First-principles data

β-Si3N4, C incorporated on the N sublattice, on the 2c site with 3 Si neighbours at a mean 1.73 Å | HSE06 (remark: not checked against measurements) | zero phonon line (electron capture at charge 0): 3.31 eV | relaxation energy (electron capture at charge 0): 0.91 eV | mean phonon energy (electron capture at charge 0): 94 meV | lower bound on the Huang Rhys factor (electron capture at charge 0): 9.7 | classical barrier to nonradiative capture (electron capture at charge 0): 1.56 eV | emission peak if radiative (electron capture at charge 0): 2.39 eV
cyclo[CCHCHCHCH] adsorbate on the Si-terminated (110) surface of Mo3Si | optB88-vdW//rev-vdW-DF2 (remark: the same calculation in rev-vdW-DF2 missed its lab check) | formation energy (against CH4(g) and H2(g)): 5.26 eV
TiAl (P4/mmm), randomly placed Ti atoms on Al sites, 11.8 per 100 lattice sites, or 24% of the Al sites | PBEsol | typical distance from Al to the nearest Al: 2.82 Å | typical distance from Al to the nearest Ti: 2.80 Å | typical distance from Ti to the nearest Ti: 2.79 Å
wurtzite-type AlN with boron on 8.33% of the cation sites, segregated to every second (0001) plane, stress-free, Al44B4N48 cell | r²SCAN+rVV10 | mean Bader charge of Al: 2.50 e | mean Bader charge of B: 2.19 e | mean Bader charge of N: -2.47 e
gas-phase dissociation SiF3(NMe2) → SiF2(NMe2) + F | B2GP-PLYP-D3(BJ)//ωB97X-D3(BJ) (remark: not checked against measurements) | bond dissociation energy at 0 K: 6.91 eV
amorphous In-Zn oxide (In:Zn = 1:1), O atom (neighbours Zn at 1.92 Å (which has 4 O), Zn at 2.02 Å (4 O), In at 2.13 Å (6 O), Zn at 2.45 Å (5 O); 2.28 Å from the defect) at an O vacancy (charge 0; the missing O was bonded to 1 In and 3 Zn; nearest metals In at 1.5 Å, Zn at 1.7 Å, Zn at 2.4 Å, Zn at 2.4 Å and In at 3.4 Å), 1 eV broadening, energy scale calibrated to ZnO's measured peak | r²SCAN with a full core hole (remark: such values missed their lab check; a learned potential made the glass) | onset of the O K-edge absorption (where the cross-section reaches 0.25 Mb): 531.46 eV | centroid of the O K-edge absorption (over 528 to 548 eV): 538.31 eV | peak energy of the O K-edge absorption (1st of 3 peaks): 533.5 eV | peak energy of the O K-edge absorption (2nd of 3 peaks): 537.4 eV | peak energy of the O K-edge absorption (3rd of 3 peaks): 545.7 eV
conversion of CH3C(O)OOH and Ge(OH)(GeH3)3 to CH3COOH and Ge(OH)(GeH3)2(OGeH3) in an aqueous medium, undissociated molecules at 1 mol/L in pure water, no explicit solvent | DLPNO-CCSD(T)/CBS//B3LYP-D4 plus ωB97M-V/SMD solvation (remark: checked against only a few measurements) | Gibbs energy of reaction at 25 °C: -369.4 kJ/mol
InP (#216), in shear on (001) along [110], other stresses relaxed | RPBE | true shear stress (at 21% shear strain): 7.11 GPa | true shear stress (at 24.5% shear strain): 7.73 GPa | true shear stress (at 28% shear strain): 8.13 GPa | true shear stress (at 29.9% shear strain): 8.19 GPa | true shear stress (at 31.5% shear strain): 8.15 GPa | true shear stress (at 33.2% shear strain): 7.99 GPa
slab model of the orthorhombic Pca21 Hf0.5Zr0.5O2 (011) surface (free-standing, 8 cation layers), polar axis c, Hf and Zr in alternate planes, 1×2 cell, with 1 × (F⁻ added on the positive face and O replaced by F on the negative face) per 75 Å² cell | r²SCAN on r²SCAN+rVV10 geometries (remark: not checked against measurements; includes the effect of the field from its faces' net charge; rough, as the bare film leaves this phase) | energy change from the bare film (per pair of charges put on the faces, taking up HF and giving off H2O, negative if favorable): -1.037 eV
aqueous-phase Si–Cl cleavage through HF attack on a Si(SiH3)3–Cl cluster representing silicon after halogen etching, 3 further explicit waters, etchant at 1 mol/L, associative path | B3LYP-D4/C-PCM (remark: this method missed its lab check; rough, as its top isn't a saddle; a lower path may exist) | Gibbs energy rise at 25 °C (between the two points that set ωB97M-V's barrier): 68.3 kJ/mol
oxygen interstitial close to the SiO2/Si3N4 interface, 0.5 Å into the amorphous Si3N4 from interface 1, bonded to 2 Si at charge +1, bonded to 2 Si at charge -2, Fermi level at the VBM of amorphous Si3N4, against O2 molecules | HISS (remark: one site in one model; its depth differs with its charge; not checked against measurements) | formation energy (charge -2): 3.43 eV
α-quartz SiO2 (#154), O-site vacancy complexed with an O-site vacancy, charge +1, spin 1/2, about C1 symmetry, nucleus: Si with 4 O at 1.58 to 1.81 Å, part of the defect, 4.85 Å from the atom with the most spin | r²SCAN on HSE06 geometries (remark: this charge is never the stable one) | net spin on the atom (in its Voronoi cell): 0.000 electrons
Al8Mo3 (C2/m), randomly placed Al atoms on Mo sites, 6.1 per 100 lattice sites, or 22% of the Mo sites | r²SCAN on PBEsol geometries | rough share of the projected density of states at the Fermi level (on Al): 23 % | rough share of the projected density of states at the Fermi level (on Mo): 77 %
ClF3 adsorption on Ge(100)-2×1 with a single Cl on each atom of every dimer, coverage 0.78 per nm², intact | ωB97M-V//r²SCAN+rVV10 (remark: not checked against measurements; at best metastable, as a reacted form is lower in r2SCAN+rVV10) | adsorption energy (negative if bound): -0.37 eV
amorphous In-Ga-Zn oxide (In:Ga:Zn = 2:3:1), O atom (bonded to 1 In and 2 Ga; 2.40 Å from the defect) at an O vacancy holding two H (charge 0; as two H on metals; the missing O was bonded to 2 In, 1 Ga and 1 Zn; nearest metals In at 1.8 Å, Ga at 2.1 Å, Zn at 2.4 Å, In at 2.4 Å and In at 3.4 Å) | r2SCAN (remark: not checked against measurements; a learned potential made the glass; with the core hole its sign may differ) | initial-state O 1s binding-energy shift (relative to its element's mean in the defect-free film): 0.18 eV | initial-state O 1s binding-energy shift (relative to the same atom without the defect): 0.01 eV
Mn on W's site beside an adatom of H in free-standing monolayer 2H-WSe2 | rev-vdW-DF2 (remark: the same atoms are lower as another defect; such values missed their lab check) | transition level above valence band (0/-1): 1.18 eV | transition level below conduction band (0/-1): 0.42 eV | transition level relative to the vacuum level (0/-1): -4.13 eV | transition level above valence band (-1/-2): 2.41 eV | transition level below conduction band (-1/-2): -0.82 eV | transition level relative to the vacuum level (-1/-2): -2.90 eV
SiHF3(ads) on Mo(321) | r²SCAN+rVV10//rev-vdW-DF2 (remark: the same calculation in rev-vdW-DF2 missed its lab check; some starts fell apart, so it may be short-lived) | adsorption energy (negative if bound): -0.56 eV | formation energy (against HF(g), SiH4(g) and H2(g)): -4.71 eV
wurtzite AlN (P63mc), C on N's site next to a vacancy of N, charge -1, spin 1/2, about Cs symmetry, nucleus: Al with 3 N at 1.90 to 1.95 Å, with the most spin, mean of 2 alike | PBEsol on HSE06 geometries | quadrupole coupling eQVzz/h of ²⁷Al: 5.87 MHz | net spin on the atom (in its Voronoi cell): 0.160 electrons
a-In–Ga–Zn–O with cation ratio In:Ga:Zn = 2:1:2, In atom (bonded to 5 O at 2.08 to 2.15 Å), defect-free, quenched sample 1 | LAK on r²SCAN geometries (remark: such values missed their lab check, which had only other elements; a learned potential made the glass) | quadrupole coupling C_Q of ¹¹⁵In: 272 MHz
wurtzite Al0.75Sc0.25N with 4.17% Ca on the cation sublattice and 4.17% O on the anion sublattice, stress-free, one quasi-random Al34Sc12Ca2N46O2 cell | r²SCAN+rVV10 | mean Bader charge of Al: 2.50 e | mean Bader charge of Sc: 1.89 e | mean Bader charge of Ca: 1.44 e | mean Bader charge of N: -2.33 e | mean Bader charge of O: -1.70 e
a-In–Ga–Zn–O with cation ratio In:Ga:Zn = 4:1:1, O atom (neighbours Ga at 1.84 Å (which has 5 O), In at 2.06 Å (6 O), In at 2.17 Å (6 O)), defect-free, quenched sample 2, 1 eV broadening, energy scale calibrated to ZnO's measured peak | r²SCAN with a full core hole (remark: such values missed their lab check; a learned potential made the glass) | onset of the O K-edge absorption (where the cross-section reaches 0.25 Mb): 532.00 eV | centroid of the O K-edge absorption (over 528 to 548 eV): 538.47 eV | peak energy of the O K-edge absorption (1st of 3 peaks): 534.6 eV | peak energy of the O K-edge absorption (2nd of 3 peaks): 536.9 eV | peak energy of the O K-edge absorption (3rd of 3 peaks): 547.2 eV
amorphous Al2O3 with 7.2 OH/nm², reaction O-H* + HfCp2Me2 → O-Hf(C5H5)2Me* + CH4 (HfCp2Me2 = bis(cyclopentadienyl)dimethylhafnium), 1.11 nm² cell | r²SCAN+rVV10 (remark: one patch of a glass that a learned potential made; the slab has a lower form) | Bader charge of the reacting O atom at the transition state: -1.47 e | Bader charge of the reacting H atom at the transition state: 0.50 e | Bader charge of the reacting Hf atom at the transition state: 2.26 e | Bader charge of the reacting C atom at the transition state: -0.42 e
bare Ru(0001), inhibitor layer of benzaldehyde (bound by benzaldehyde → C7H5O* + ½ H2), 1.57 nm² cell | RPBE//r²SCAN+rVV10 (remark: r2SCAN+rVV10 missed its lab check on layers' densities and losses) | saturation coverage (until sites run out or further molecules gain over 2.0 eV less than the first): 3.2 molecules per nm²
Pt (#225), Zn solute substituting for Pt at the 60° dislocation with Burgers vector 1/2⟨110⟩, Burgers vector 1/2⟨110⟩, line along ⟨110⟩, glide plane (111), one defect per 8.3 Å of line | PBEsol | distance from Zn to its nearest atom (at the core): 2.65 Å | Löwdin charge of Zn (at the core): 1.01 e | distance of its best site from the core's centre: 4.3 Å | excess Voronoi volume of its best site in the clean core: -1.1 %
Si0.75Ge0.25(001) channel strained to Si with HfO2/SiO2 as gate dielectric, Si atom (bonded to 3 Si at 2.33 to 2.38 Å and 1 Ge at 2.43 Å; 3.0 Å into the Si0.75Ge0.25 from the Si0.75Ge0.25/SiO2 interface at the channel's upper face) in a stack | HSE06 ΔSCF (remark: atoms' shifts narrowly missed their lab check; one small model of the interface; the alloy is an ordered stand-in; the frozen core made Si's shifts 12% too large in test molecules) | core-level Si 2p binding-energy shift (relative to the mean line inside the Si0.75Ge0.25): 0.22 eV
N substituting for O, with F added, near the a-Al2O3/a-InGaZnO4 interface, 6.5 Å into the amorphous InGaZnO4 from interface 1 | r2SCAN (remark: one site in one model; includes a wider rearrangement of the stack; an unsure charge correction; its depth differs with its charge; not checked against measurements) | passivation reaction energy (negative if exothermic) exchanging atoms with F2 molecules (Fermi level at mid-gap of amorphous InGaZnO4): -3.27 eV | passivation reaction energy (negative if exothermic) from HF, releasing 1/2 H2 (Fermi level at mid-gap of amorphous InGaZnO4): -0.45 eV
electron-impact fragmentation of WCl(NH2) gas into the positive ion WCl⁺ and the negative ion NH2⁻ | r²SCAN-D4//ωB97X-D3(BJ) (remark: not checked against measurements; a ground state's spin is unsure) | thermochemical threshold energy at 0 K: 11.53 eV
gaseous CoOCl2⁻, quintet, anion of: dichlorooxocobalt | ωB97X-D3(BJ) | harmonic wavenumber (mode 1 of 6 in ascending order): 99 cm-1 | harmonic wavenumber (mode 2 of 6 in ascending order): 140 cm-1 | harmonic wavenumber (mode 3 of 6 in ascending order): 162 cm-1 | harmonic wavenumber (mode 4 of 6 in ascending order): 312 cm-1 | harmonic wavenumber (mode 5 of 6 in ascending order): 348 cm-1 | harmonic wavenumber (mode 6 of 6 in ascending order): 891 cm-1
splitting of the Si–O linkage of Si(NH2)3-OSiH3 (a molecular model of silicon oxynitride) by the HF2⁻ anion in aqueous media, 3 further explicit waters, etchant at 1 mol/L, associative path | ωB97M-V/SMD//B3LYP-D4 (remark: this method missed its lab check; probably overstates the barrier, as another protonated group would leave first) | Gibbs energy barrier at 25 °C (largest rise from the reactants or any minimum reached first): 82.9 kJ/mol | log10 of the Eyring rate per bond in s⁻¹ (25 °C, 1 mol/L of etchant): -1.7 | log10 of the second-order Eyring rate constant per bond in L mol⁻¹ s⁻¹ (25 °C, dilute limit): 4.1
amorphous Ga2O3 (a-Ga2O3), Ga atom (neighbours O at 1.86, 1.89, 1.89, 1.94 and 2.03 Å; nearest metal Ga at 2.66 Å; 3.52 Å from the defect) at an O vacancy (charge +1; the missing O was bonded to 2 Ga; nearest metals Ga at 1.7 Å, Ga at 1.9 Å, Ga at 3.0 Å, Ga at 3.5 Å and Ga at 3.6 Å) | LAK on r²SCAN geometries (remark: not checked against measurements; a learned potential made the glass; the isotropic part lacks core polarization; this form is never the stable one in HSE06) | isotropic ⁶⁹Ga hyperfine coupling: -13.0 MHz | principal ⁶⁹Ga hyperfine value (smallest in size): -12.5 MHz | principal ⁶⁹Ga hyperfine value (middle in size): -12.8 MHz | principal ⁶⁹Ga hyperfine value (largest in size): -13.6 MHz
loss of one H atom from adsorbed CH3CCH3 to the W(110) surface, leaving CH3CCH2* and H* | r²SCAN+rVV10//rev-vdW-DF2 (remark: the same calculation in rev-vdW-DF2 missed its lab check) | activation barrier from the adsorbed reactant: 0.01 eV
reaction Ru(tmm)(CO)3(g) + AlCl3(g) + 1/2 H2(g) → RuAl(s) + 2 C2H2(g) + 3 CO(g) + 3 HCl(g), tmm: trimethylenemethane | optB88-vdW//rev-vdW-DF2 (remark: this method missed its lab check, putting depositions too far uphill) | electronic reaction energy: 8.80 eV | reaction free energy with each gas at 1 bar (200 °C): 4.42 eV | reaction free energy with each gas at 1 bar (300 °C): 3.62 eV | reaction free energy with each gas at 1 bar (400 °C): 2.81 eV